DFT results

We ran r²SCAN on PBEsol geometries on randomly placed Ta atoms on W sites in W in Im-3m (6.0 per 100 lattice sites) and found that its approximate relative contribution of tungsten to the PDOS at EF is 94 % and its approximate relative contribution of tantalum to the PDOS at EF is 6 %.
We ran r²SCAN on PBEsol geometries on randomly placed Co atoms on Ti sites in TiSi2 in Fddd (2.9 per 100 lattice sites, or 9% of the Ti sites) and found that its approximate relative contribution of titanium to the PDOS at EF is 69 %, its approximate relative contribution of silicon to the PDOS at EF is 17 % and its approximate relative contribution of cobalt to the PDOS at EF is 14 %.
When randomly placed Br atoms on Rh sites in Rh in Fm-3m (5.8 per 100 lattice sites) is calculated with r²SCAN on PBEsol geometries, the approximate relative contribution of rhodium to the PDOS at EF is 99 % and the approximate relative contribution of bromine to the PDOS at EF is 1 %.
When Ag randomly substituted for Ni in nickel monosilicide (NiSi) in Pnma (Ni-site fraction 12%, overall site fraction 6.2/100) is calculated with r²SCAN on PBEsol geometries, the approximate relative contribution of nickel to the PDOS at EF is 74 %, the approximate relative contribution of silicon to the PDOS at EF is 21 % and the approximate relative contribution of silver to the PDOS at EF is 5 %.